trigonal CSi₂ in P3m1
functional: revPBE
remark: doubtful: it includes the strain energy of another functional's geometry
formation energy: 0.48 eV per atom

tetragonal CdSnO₂ in P4mm
functional: r2SCAN+D3(BJ)
formation energy: -1.14 eV per atom

triclinic AgV₃Co₂O₈ in P1̄
functional: PBE+U
formation energy: -1.84 eV per atom

orthorhombic ZrTiGe₂ in Pmmn
functional: GGA-PBEsol
formation energy: -0.61 eV per atom

Sn₃GeSe₄, 2D sheet
functional: MACE-MPA-0 (machine-learned potential)
formation energy: -0.19 eV per atom

Cu2SiPAs in P4mm
functional: PET-OMat-S (machine-learned potential)
formation energy: 0.20 eV per atom

orthorhombic In₄AlSb₄As in Imm2
functional: GGA-PBE
formation energy: -0.14 eV per atom

tantalum disulfide, 2D sheet
functional: GGA-PBEsol
formation energy: -1.11 eV per atom

trigonal Au₂PbHfO₄ in P3̄m1
functional: GGA-PBE
remark: doubtful: it includes the strain energy of another functional's geometry
formation energy: -1.22 eV per atom

tetragonal Cu₃In₃Sn₂ in P4mm
functional: r²SCAN
formation energy: 0.17 eV per atom

trigonal MgPbZnS₃ in P3m1
functional: GGA-PBE
remark: doubtful: it includes the strain energy of another functional's geometry
formation energy: -0.77 eV per atom

trigonal GeSc₄Te₇ in P3̄m1
functional: GGA-PBEsol
remark: doubtful: it includes the strain energy of another functional's geometry
formation energy: -0.98 eV per atom

CaIrO3 in I4/mcm
functional: SevenNet-l3i5 (machine-learned potential)
formation energy: -1.57 eV per atom

cubic SnSiO₄ in F4̄3m
functional: r²SCAN
formation energy: -2.18 eV per atom

tetragonal Ge₂ZrSnO₆ in I4mm
functional: SevenNet-0 (machine-learned potential)
formation energy: -1.74 eV per atom

LuYAg6 in R-3m
functional: r²SCAN
remark: doubtful: it includes the strain energy of another functional's geometry
formation energy: -0.20 eV per atom